## 4H-carborundum in P63mc, aluminum interstitial defect (Al_i), 4H polytype, +1 charge state, defect concentration 1×10²⁰ cm⁻³, free-carrier scattering neglected, directionally averaged
HSE06 (partly with r²SCAN force constants) + T-matrix and Boltzmann transport results
remark: the same calculation in r2SCAN missed its lab check on dopants that give free carriers; the defect's scattering is probably a little low; from a small supercell, whose images affect the defect strongly
lattice thermal conductivity at 300 K (free paths limited by boundaries to 20 nm): 22.9 W/(m K)
lattice thermal conductivity at 300 K (free paths limited by boundaries to 100 nm): 47.1 W/(m K)
lattice thermal conductivity at 300 K (free paths limited by boundaries to 1000 nm): 93.1 W/(m K)